DFT results

layered hexagonal (held flat) AlN with Be on 12.5% of the cation sites and Si on 12.5% of the cation sites, stress-free, one quasi-random Al36Be6Si6N48 cell / DFT (PBEsol) (remark: not checked against measurements) / cell parameter a 3.236 angstrom / lattice constant c 4.152 angstrom
oxygen-substituted layered hexagonal Al0.67Sc0.33N, held flat, with O on 6.25% of anion sites and charge-compensating vacancies on 2.08% of cation sites, zero pressure, one Al31Sc16N45O3 SQS / r2SCAN meta-GGA (remark: not checked against measurements) / cell parameter a 3.432 angstrom / lattice constant c 4.288 angstrom
polar orthorhombic (Pca21) HfO2 with Y on 3.12% of the cation sites, Gd on 3.12% of the cation sites and compensating vacancies on 1.56% of the O sites, stress-free, one quasi-random Hf30YGdO63 cell / DFT-LDA (remark: not checked against measurements) / cell parameter a 5.197 angstrom / b-axis lattice constant 4.993 angstrom / lattice constant c 5.027 angstrom
Mg and Si co-doped wurtzite GaN (16.7% and 16.7% of cation sites, respectively), (0001) layer biaxially strained by 0%, one Ga32Mg8Si8N48 quasirandom cell, no configurational averaging / r2SCAN+rVV10 (remark: not checked against measurements) / cell parameter a 3.165 angstrom / lattice constant c 5.125 angstrom
Y,Ge-codoped polar orthorhombic (Pca2_1) ZrO2 with Y on 12.5% and Ge on 6.25% of the cation sites and compensating vacancies on 3.12% of the O sites, zero pressure, one Zr26Y4Ge2O62 SQS / DFT-LDA (remark: not checked against measurements; the polar phase is strongly distorted) / cell parameter a 5.189 angstrom / b-axis lattice constant 5.057 angstrom / lattice constant c 5.074 angstrom
planar-constrained hexagonal h-AlN with 6.25% of the cations replaced by Zn and 2.08% by Mo, zero pressure, one Al44Zn3MoN48 SQS / r2SCAN+rVV10 (remark: not checked against measurements) / cell parameter a 3.298 angstrom / lattice constant c 4.191 angstrom
w-AlN, (0001) layer biaxially strained by -1% / DFT (PBEsol) (remark: not checked against measurements) / cell parameter a 3.082 angstrom / lattice constant c 5.012 angstrom
layered hexagonal (held flat) GaN with As on 8.33% of the anion sites, relaxed lattice, Ga48N44As4 simulation cell / DFT-LDA (remark: not checked against measurements) / cell parameter a 3.324 angstrom / lattice constant c 4.942 angstrom
zinc blende AlN doped with 12.5% B on the cation sites, zero pressure, one Al42B6N48 SQS / r2SCAN+rVV10 (remark: not checked against measurements) / cell parameter a 4.276 angstrom
halite-type Ga0.75Sc0.25N with lutetium replacing 4.17% of the host cations, zero pressure, one Ga34Sc12Lu2N48 SQS / DFT-LDA (remark: not checked against measurements) / cell parameter a 4.279 angstrom
perovskite-type BaTiO3 in which tin replaces 6 of the titanium atoms in 8 formula units, one quasi-random supercell, stress: none, space group: P4mm, pseudocubic axes: a ≤ b ≤ c / DFT (PBEsol) (remark: not checked against measurements) / lattice parameter along the a axis 4.078 angstrom / b-axis length 4.078 angstrom / lattice parameter c 4.118 angstrom / volume per formula unit 68.47 Å³ / ⟨B–X–B⟩ angle (B = octahedral cation, X = bridging anion) 178.2 deg
wurtzite GaN doped with 8.33% In on the cation sites, (0001) layer biaxially strained by 0%, one Ga44In4N48 quasirandom cell, no configurational averaging / r2SCAN+rVV10 (remark: not checked against measurements) / cell parameter a 3.207 angstrom / lattice constant c 5.217 angstrom